DFT results

Ra2NpO2(PO4)2 in C2/m; r²SCAN+U; per-atom electron population of the occupied O(2p) states: 4.9; mean energy of the filled oxygen 2p states measured from the valence band edge: -2.39 eV
Ge4La3Ni2Pt2 in Immm; DFT (r2SCAN); mean atoms-in-molecules (AIM) basin volume for La: 21.2 Å3; mean atoms-in-molecules (AIM) basin volume for Ni: 14.6 Å3; mean atoms-in-molecules (AIM) basin volume for Pt: 26.1 Å3; mean atoms-in-molecules (AIM) basin volume for Ge: 19.6 Å3
FrO2Sm in R-3m; DFT (r2SCAN); electron DOS effective mass: 1.1 m_0; effective density of states in the conduction band at 300 K: 2.9e+19 cm⁻³; energy separation to the next conduction band: 2.57 eV; m_h*: 1.6 m_0; valence band DOS mass: 1.8 m_0; effective valence band density of states (300 K): 6.2e+19 cm⁻³
Fe17N3Nd2 in R-3m; DFT (r2SCAN); average Bader charge of Nd: 1.62 e; average Bader charge of Fe: 0.08 e; average Bader charge of N: -1.51 e
Cl8CuMn2Tl3 in P-3m1; r²SCAN+U+rVV10; average Bader charge of Tl: 0.79 e; average Bader charge of Cu: 0.73 e; average Bader charge of Mn: 1.39 e; average Bader charge of Cl: -0.73 e
SiV3Zr2 in P63/mmc; DFT (r2SCAN); magnetization M: 0.18 Bohr magnetons per atom
GeRhZr in Pnma; DFT (r2SCAN); Zr 4d PDOS at E_F (states/eV/Zr atom): 0.87; Rh 4d PDOS at E_F (states/eV/Rh atom): 0.62; Ge 4s PDOS at E_F (states/eV/Ge atom): 0.012; Ge 4p PDOS at E_F (states/eV/Ge atom): 0.26
Ba3La2UP6 in C2/m; r²SCAN+SOC; r2SCAN band gap with spin-orbit coupling: 0.67 eV